Simulation summary

- Ba2Ca2P2O (space group I4/mmm): HSE theoretical min. direct gap 1.14 eV
- trigonal SnAlV4 (space group P3m1), start: r²SCAN: G0W0@r2SCAN hot-electron lifetime at 2 eV (G0W0) 5.4 fs, hot-electron inelastic mean free path at 2 eV calculated with G0W0 0.71 nm, quasihole lifetime at 2 eV from one-shot GW 3.3 fs, hot-hole inelastic mean free path λ_h at 2 eV from one-shot GW 0.6 nm, hot-electron inelastic mean free path at 5 eV calculated with G0W0 0.4 nm